Crystal & Symmetry & Case & Functional & Remark & Result \\
\hline
Al4PAs2Sb & Cmmm & - & DFT (PBE) & - & density of states within about 0.4 eV of the Fermi level 0.351 states/eV per atom \\
NiRu(10-10) & #166 & 4.5 Å thick & DFT (PBE) & - & surface energy 2.5 J/m2 \\
NiAs-type BiNi(11-20) & #194 & 8.2 Å thick & DFT (PBEsol) & - & surface energy 0.9 J/m2 \\
CoNiB & Ima2 & (010) surface, 4.9 Å film & r2SCAN meta-GGA & - & density of states within about 0.2 eV of the Fermi level 0.655 states/eV per atom; spin polarisation near the Fermi level -30.84 %; largest spin moment on one atom 1.634 μB \\
MoSeTe & #186 & freestanding sheet, layer number N = 1 & r²SCAN+rVV10 & - & electron effective mass 0.57 m_e \\
α-V2O5 & Pmmn & (010) surface, 5.8 Å film & DFT-LDA & - & ionization potential 6.6 eV \\
Ti2Ag & I4/mmm & (001) surface, 5.9 Å film & EAM (force field) & - & surface energy 1.6 J/m2 \\
Mg2CdO3 & I4/mmm & (110) surface, 4.4 Å film & PET-OMat-S+D3(BJ) (machine-learned potential) & - & surface energy 0.9 J/m2 \\
GaIrTh & #157 & Ag_Ir defect (next to 3 Ga and 6 Th), 1 out of 9 & r2SCAN meta-GGA & - & lattice constant a 7.251 Å; lattice constant c 4.108 Å; mean distance from the doped site to its 9 nearest neighbours 3.012 Å; change in volume per atom 1.171 % \\
AlCl3 & - & Si substituting for Al in a sheet, 1 in 8 & HSE03 & - & calculated widest gap near the Fermi level 3.061 eV; calculated gap between filled and empty levels 1.036 eV; net spin moment of the cell 1 μB; largest spin moment on one atom 0.317 μB \\
Cd2ZnSe3 & I-4m2 & (100) surface, 4.3 Å film & HSE06@PBE & - & electron affinity 3.5 eV \\
Cu4KSe3 & #123 & Hf_K defect, 1 out of 4 & DFT (PBEsol) & - & density of states within about 0.4 eV of the Fermi level 0.244 states/eV per atom \\
Ga2In2As3N & #6 & - & PET-MAD-S 1.6 (machine-learned potential) & - & shear modulus (Hill average) 34.17 GPa; Young's modulus (Hill average) 88.40 GPa; highest zone-centre vibration of the computed cell 539.6 cm⁻¹; energy of mixing from InGaN2 and InGaAs2 in the Pmc21 structure 123.8 meV/atom \\
Sb4Sn3Ge5 & #3 & - & r2SCAN meta-GGA & doubtful: it includes the strain energy of another functional's geometry & formation energy 0.3 eV/atom \\
W2Se3Te & C2/m & sheet, 2 layers & PBE+D3(BJ) & - & mean distance to the nearest neighbour 2.568 Å; height between the outermost atoms 10.15 Å; mean spacing of the layers 6.433 Å \\
potarite (HgPd) & - & neutral Pd_Hg defect, calculated in a cell of 32 atoms & r2SCAN meta-GGA & - & mean outward shift of the defect site's first shell of neighbours -0.033 Å; largest shift of a host atom 0.117 Å \\
Ni2CoSi6(100) & #71 & 3.8 Å thick & r2SCAN meta-GGA & - & work function 4.7 eV \\
demicheleite-(Cl) (BiSCl) & Pnma & neutral S-on-Cl antisite, 24-atom cell, from the pure elements & PBE+D3(BJ) & - & formation energy 2.3 eV \\
GaAl3N4 & P3m1 & (11-20) surface, 7.8 Å film & PBE0@PBE & - & electron affinity 2.5 eV \\
TeSe & C2 & (100) surface, 16.7 Å film & DFT (PBEsol) & - & surface energy 0.5 J/m2 \\
NiPdGeSi & #31 & - & PET-OMat-S (machine-learned potential) & - & volume 14 Å³/atom \\
rutile MgF2(001) & - & 13.7 Å thick & rVV10 & - & electron affinity 2.1 eV \\
SnAu2La2As(11-20) & #187 & 4.7 Å thick & DFT (PBE) & - & mean distance to the nearest neighbour 2.888 Å; distance between the film's outermost nuclei 3.132 Å; shortest distance between two atoms 2.776 Å \\
Ge7C & P3m1 & neutral Ge vacancy (site 5 of 7), 32-atom cell, Ge-rich & DFT (PBEsol) & - & formation energy 1.7 eV \\
α-AlF3 & R-3c & neutral Al interstitial, 32-atom cell & WC & - & net spin moment of the cell 1 μB; largest spin moment on one atom 0.347 μB \\
Sn2GeS2Se4 & - & As_Se defect (site 1 of 4) in a sheet, 8.33% As doping & DFT (PBEsol) & doubtful & work function 5.0 eV \\
chalcopyrite ZnSiAs2 & #122 & Al_Si defect, 1 out of 8 & PET-OMAD-S (machine-learned potential) & - & substitution energy -0.2 eV \\
TaAs2 & C2/m & (100) surface, 4.1 Å film & DFT (PBE) & doubtful: it includes the strain energy of another functional's geometry & surface energy 1.0 J/m2 \\
W2SeTe3 & #6 & - & r2SCAN meta-GGA & - & density of states within about 0.4 eV of the Fermi level 0.226 states/eV per atom \\
Te6O11Br2 & #63 & Cl_Br defect, 1 out of 4 & DFT-LDA & - & calculated widest gap near the Fermi level 2.611 eV; calculated gap between filled and empty levels 2.611 eV \\
MgZn3O4 & Cm & (010) surface, 4.9 Å film & DFT (PBEsol) & - & ionization potential 5.8 eV \\
Ga2In6PAs7 & #6 & Ge_As defect (site 2 of 7), 1 out of 14 & DFT-LDA & doubtful: it includes the strain energy of another functional's geometry & substitution energy 1.2 eV \\